DFT results

r²SCAN+rVV10 on rescaled PBEsol geometries run on Pt in Fm-3m, (331) surface, unreconstructed, vicinal to (111) (remark: not checked against measurements) finished: surface energy per unit area = 2.26 J/m2; vs measured: Pt (Fm-3m): mean surface energy 2.28 J/m² (solid at melting point)
r²SCAN+rVV10 on rescaled PBEsol geometries run on Rh in #225, (110) surface, no reconstruction (remark: not checked against measurements) finished: surface energy per unit area = 3.01 J/m2
LDA on r²SCAN+rVV10 geometries run on a free-standing (101) film of 8 cation layers cut from monoclinic (P21/c) Hf0.5Zr0.5O2, Hf and Zr in alternate planes, with 2 H2O taken up on each face per 41 Å² cell (remark: the same calculation in r2SCAN+rVV10 missed its lab check) finished: surface energy per unit area (mean of both faces, relative to the crystal and free H2O at 0 K) = 0.24 J/m2, mean H₂O uptake energy per molecule, relative to the adsorbate-free film (negative if downhill) = -2.151 eV
one-shot HSE06 on r²SCAN+rVV10 orbitals and geometries run on unsupported (001) nanosheet comprising 4 cationic layers of antipolar Pbca-HfO₂, Miller indices referred to a 10.0 × 5.2 × 5.0 Å cell, clean surface (remark: not checked against measurements; it may have no barrier to the lower form; only metastable) finished: surface energy per unit area (mean of both faces) = 1.75 J/m2, total energy relative to the bulk m-phase (P21/c) = 766.2 meV per cation
r²SCAN on r²SCAN+rVV10 geometries run on unsupported ultrathin film of rutile-phase GeO₂ (P42/mnm) consisting of 10 cation planes parallel to (001), (2×2) surface cell of 78 Å², 8 H₂O adsorbed per side (remark: the same calculation in r2SCAN+rVV10 missed its lab check) finished: surface energy per unit area (mean of both faces, relative to the crystal and free H2O at 0 K) = -0.41 J/m2, mean H₂O uptake energy per molecule, relative to the adsorbate-free film (negative if downhill) = -1.643 eV
LDA on r²SCAN+rVV10 geometries run on isolated TiO₂(100) slab of 8 cation layers cleaved from bulk anatase (I41/amd), (2×1) surface cell of 72 Å², 4 NH₃ adsorbed per side (remark: not checked against measurements) finished: surface energy per unit area (mean of both faces, relative to the crystal and free NH3 at 0 K) = -0.02 J/m2, mean NH₃ uptake energy per molecule, relative to the adsorbate-free film (negative if downhill) = -1.036 eV
RPBE on rescaled PBEsol geometries run on TiN in Fm-3m, (375) surface, unreconstructed, vicinal to Ti-ended (111), second lowest-energy edge termination in PBEsol at midway chemical potentials, whose least coordinated atom is Ti with 2 neighbours, stoichiometric (remark: not checked against measurements) finished: surface energy per unit area (chemical potentials midway between the pure elements' limits) = 3.17 J/m2
PBEsol run on W in Im-3m, (833) surface, unreconstructed, vicinal to (211) (remark: not checked against measurements) finished: surface energy per unit area = 4.01 J/m2; vs measured: W (Im-3m): mean surface energy 2.9 J/m² (crystal-vapor)
r²SCAN+rVV10 on rescaled PBEsol geometries run on Ir in Fm-3m, (5 3 -1) surface, unreconstructed, vicinal to (110) (remark: not checked against measurements) finished: surface energy per unit area = 3.62 J/m2
LDA on r²SCAN+rVV10 geometries run on a free-standing (100) film of 6 cation layers cut from non-polar orthorhombic (Pbcn) ZrO2, indexed on a 5.0 × 5.6 × 5.2 Å cell, with 1 × (O replaced by NH) on each face per 29 Å² cell (remark: not checked against measurements; the Pbcn crystal isn't quite a minimum; it may have no barrier to the lower form; only metastable) finished: surface energy per unit area (mean of both faces, relative to the crystal and free NH3 and H2O at 0 K) = 2.59 J/m2, E − E_ref (ref.: bulk monoclinic P21/c with isolated NH₃ and H₂O at 0 K) = 983.0 meV per cation
r²SCAN+rVV10 on rescaled PBEsol geometries run on Ni in #225, (11 1̄ 1) facet, unreconstructed (100) vicinal (remark: not checked against measurements) finished: surface energy per unit area = 2.91 J/m2
PBEsol on r²SCAN+rVV10 geometries run on a free-standing (001) film of 5 cation layers cut from θ (C2/m) Al2O3, indexed on a 11.8 × 2.9 × 5.6 Å cell, bare (remark: not checked against measurements) finished: surface energy per unit area (mean of both faces) = 1.82 J/m2, magnitude of the vacuum potential step across the slab = 1.66 eV